Simulation summary

Formula, Symmetry, Method, Result
Ta6FeSb2, P-62m, r2SCAN+rVV10, density of states within about 0.2 eV of the Fermi level 0.550 states/eV per atom
LaRhGa4Si2, P4/mmm, PBEsol, density of states within about 0.2 eV of the Fermi level 0.349 states/eV per atom; shear modulus (Hill average) 38.15 GPa; Young's modulus (Hill average) 101.8 GPa; elastic constant C11 148.9 GPa; elastic constant C12 78.72 GPa; elastic constant C13 78.39 GPa